Simulation summary

Formula; Symmetry; Case; Method; Result; measured
Sr2Fe2O5; Ima2; -; r2SCAN+U; "shear modulus 57 GPa; Young's modulus 149 GPa"; -
Sr6MgTh6F30; R-3; -; r2SCAN+rVV10; "density 6.46 g/cm³; energy above competing phases 110 meV/atom; cohesive energy 5.86 eV/atom"; -
CuCdSCl; Pmmn; -; r2SCAN+rVV10; magnetic moment 0.00 μB per atom; -
BaLa5Te6; P4/nmm; -; r2SCAN+rVV10; "density 6.31 g/cm³; energy above competing phases 29 meV/atom; cohesive energy 5.06 eV/atom; states at Fermi level 0.59 per eV per atom"; -
zinc blende beryllium sulfide; -; -; HSE06+D3; calculated band gap 3.98 eV; band gap 5.5 eV
Hf8N; P-3m1; (10-10) facet; DFT-r2SCAN; work function 3.63 eV; -
Sb2AsSe2; C2/m; -; DFT-HSE06; calculated band gap 0.36 eV; -
Ba10CuB5N12; Pnnm; -; r2SCAN+rVV10; magnetic moment 0.00 μB per atom; -